Computed values

Bi$_{2}$S$_{2}$Te [R$\bar{3}$m] by HSE → theoretical single-layer band gap 1.89 eV
TeSeO4 [Pmmn] by r2SCAN+rVV10 → theoretical single-layer band gap 4.10 eV, theoretical monolayer bandgap with SOC 4.08 eV
C13H12Cl2N4OPb [P-1] by HSE → theoretical single-layer band gap 3.04 eV
CoPt$_{2}$Te$_{6}$ [P$\bar{3}$1m] by r2SCAN+rVV10 → theoretical single-layer band gap 0.00 eV
Br$_{4}$Ga$_{2}$Mg [C2/m] by HSE → theoretical single-layer band gap 3.29 eV
I$_{4}$NbOTl [C2] by HSE → theoretical single-layer band gap 1.20 eV
MgAs2Te4 [R-3m] by HSE → theoretical single-layer band gap 1.18 eV
F$_{4}$LiO$_{2}$Tc [P$\bar{4}$2$_{1}$m] by r2SCAN+rVV10 → theoretical single-layer band gap 2.96 eV, theoretical monolayer direct band gap 3.02 eV
SSeZr [P2$_{1}$/m] by HSE → theoretical single-layer band gap 1.47 eV
ClCuS$_{2}$ [P2$_{1}$/c] by HSE → theoretical single-layer band gap 1.97 eV
PtS$_{8}$Ti$_{3}$ [R$\bar{3}$m] by HSE → theoretical single-layer band gap 0.95 eV
CeLi₂Cl₆ [P3̄1c, trigonal] by HSE → theoretical single-layer band gap 3.35 eV
C14H11KO4 [C2/c] by HSE → theoretical single-layer band gap 4.51 eV
Ca$_{2}$I$_{2}$Te [R$\bar{3}$m] by HSE → theoretical single-layer band gap 3.46 eV
AsGaSSi [P3m1] by HSE → theoretical single-layer band gap 2.82 eV
In$_{2}$MgSe$_{4}$ [R$\bar{3}$m] by HSE → theoretical single-layer band gap 1.67 eV